Simulation summary

When a freestanding (111)-oriented cubic fluorite CeO2 (Fm-3m) film 5 cation layers thick (with 2 × (O added as a peroxide) on each face per 51 Å² cell) is calculated with r2SCAN+rVV10 (remark: not checked against measurements), the effective co-ordination number of cation layer 1, counting inwards from each face and averaging the two is 7.8, the effective co-ordination number of cation layer 2, counting inwards from each face and averaging the two is 8.0 and the effective co-ordination number of cation layer 3, counting inwards from each face and averaging the two is 8.0.
We ran r2SCAN+rVV10 on a slab model of the orthorhombic Pbcn Hf0.5Zr0.5O2 (101) surface (free-standing, 8 cation layers) (indexed on a 4.9 × 5.7 × 5.2 Å cell, Hf and Zr in alternate planes, with 2 H2O taken up on each face per 41 Å² cell) (remark: not checked against measurements; it may have no barrier to the lower form; sensitive to the arrangement of H; only metastable) and found that its eff. coordination no., cation layer 1 from the higher-vacuum-level side is 5.3, its eff. coordination no., cation layer 2 from the higher-vacuum-level side is 6.0, its eff. coordination no., cation layer 3 from the higher-vacuum-level side is 5.8, its eff. coordination no., cation layer 4 from the higher-vacuum-level side is 5.8, its eff. coordination no., cation layer 5 from the higher-vacuum-level side is 5.8 and its eff. coordination no., cation layer 6 from the higher-vacuum-level side is 5.8.
We ran r2SCAN+rVV10 on a free-standing α-Ga2O3(10-10) slab (corundum, R-3c) with 3 cation layers (indexed on a 5.0 × 5.0 × 13.4 Å cell, bare) (remark: not checked against measurements; the film left that phase as it relaxed, and what it became depends on the search) and found that its eff. coordination no., cation layer 1 from the higher-vacuum-level side is 3.6, its eff. coordination no., cation layer 2 from the higher-vacuum-level side is 3.9 and its eff. coordination no., cation layer 3 from the higher-vacuum-level side is 3.7.
When a free-standing 6-cation-layer film of hexagonal P-3m1 La2O3 with (01-11) faces (indexed on a 3.9 × 3.9 × 6.1 Å cell, 2×1 cell, with 3 HF taken up on each face per 55 Å² cell) is calculated with r2SCAN+rVV10 (remark: not checked against measurements), the effective co-ordination number of cation layer 1, counting inwards from each face and averaging the two is 6.2, the effective co-ordination number of cation layer 2, counting inwards from each face and averaging the two is 6.0 and the effective co-ordination number of cation layer 3, counting inwards from each face and averaging the two is 5.9.
When a free-standing (110) film of 8 cation layers cut from tetragonal (P42/nmc) HfO2 (indexed on a 3.6 × 3.6 × 5.2 Å cell, bare) is calculated with r2SCAN+rVV10 (remark: not checked against measurements; it may have no barrier to the lower form; only metastable), the eff. coordination no., cation layer 1 from the higher-vacuum-level side is 4.9, the eff. coordination no., cation layer 2 from the higher-vacuum-level side is 6.3, the eff. coordination no., cation layer 3 from the higher-vacuum-level side is 6.6, the eff. coordination no., cation layer 4 from the higher-vacuum-level side is 6.6, the eff. coordination no., cation layer 5 from the higher-vacuum-level side is 6.7 and the eff. coordination no., cation layer 6 from the higher-vacuum-level side is 6.5.